First-principles data

Formula, Symmetry, System, observed, Functional, Remark, Calculated band gap [eV]
NbRuIrCo, Pmmm, at 3 GPa, -, DFT (LDA), -, 0.00
In2GaP3, P3m1, -0.75% biaxial strain in the (0001) plane, -, hybrid DFT (HSE06), -, 1.44
CuGa3As2Se2, P-4m2, at 3 GPa, -, hybrid DFT (HSE06), -, 1.15
ordered Si0.5Sn0.5, P6_3mc, at 4 GPa, -, GW (G0W0@PBE), -, 0.77
Ti5Nb3, P4/mmm, -, -, WC, -, 0.00
ZnInPTe, R3m, -, -, hybrid DFT (HSE06), -, 1.24
CaTl2I4, C2/m, -3.6% uniaxial strain along [010], -, evGW0@PBEsol, -, 3.77
CsLaTe2, R3m, "+2.4% uniaxial strain along [11-20], other dimensions held", -, DSH, -, 2.88
MgGeP2, I-42d, +0.8% uniaxial strain along [001], "unstrained MgGeP2 (sphalerite, F-43m): band gap 2.0 eV", DFT (r2SCAN), -, 1.78
Bi3SbTe6, Cm, -, -, HSE06+D3(BJ), -, 0.59
Ba2LaRuO6, R-3, +2% uniaxial strain along [11-20], -, HISS, not the ground state, 3.18
TaAs, Immm, -, -, hybrid DFT (HSE06), -, 0.00
TaCuAg, P4/nmm, -, -, hybrid DFT (HSE06), -, 0.00
Y2ScGaN, P4/mmm, -, -, hybrid DFT (HSE06), -, 0.00
Sr2LuPO6, Fm-3m, started as R-3, -, hybrid DFT (HSE06), -, 6.67
CaTlSbBr2Cl4, C2, -, -, hybrid DFT (HSE06), -, 3.67
Y2NBi, P4/nmm, "+2% biaxial strain in the (110) plane, other dimensions held", -, HSE12+SOC, -, 0.00
SnSe2, R-3m, -, SnSe2 (P-3m1): band gap 1.02 eV, hybrid DFT (HSE06), -, 0.96
L12 Pt3Ag, -, "+1.6% uniaxial strain along [001], other dimensions held", -, hybrid DFT (HSE06), -, 0.00
Ba2Er2O5, C2/m, -, -, DFT (r2SCAN), -, 2.88
YSi2NbO8, I-4m2, on the lattice of LaSi2NbO8, -, hybrid DFT (HSE06), -, 3.85
Al3NP2, P-4m2, -1.5% uniaxial strain along [001], -, DFT (LDA), -, 0.44
GeInF5, C2/c, on the lattice of GeBiF5, -, sX-LDA, -, 4.06
NaAgYInI6, R3, -1% biaxial strain in the (0001) plane, -, hybrid DFT (HSE06), -, 3.27
ordered Ge0.25Si0.75, P3m1, -2.4% biaxial strain in the (0001) plane, -, ωB97X, -, 5.10
MgScCu3Ag, R3m, -, -, HSE12s, -, 0.00
Hf2N2Se, P-3m1, -, -, B3PW91, -, 1.82
Mg3BN3, P63/mmc, -, -, DD-RSH-CAM, -, 3.50
MgVO3, Cmcm, "+1.6% biaxial strain in the (100) plane, other dimensions held", -, revTPSS, -, 1.51
TiNbN, P4/nmm, -, -, HISS, -, 0.00
AuMgCuZn, F-43m, on the lattice of AuAgCuZn, -, hybrid DFT (HSE06), -, 0.00
K2NaTiOF5, I4mm, -, -, hybrid DFT (HSE06), -, 6.14